DFT results

- Hf4C2AsTe in P-6m2: SevenNet-l3i5 (machine-learned potential) (remark: without LO-TO splitting) ω_max(Γ) 560 cm^-1
- V2GaC in P6_3/mmc, under biaxial strain of +3% in the (0001) plane: r2SCAN meta-GGA (remark: without LO-TO splitting) ω_max(Γ) 665 cm^-1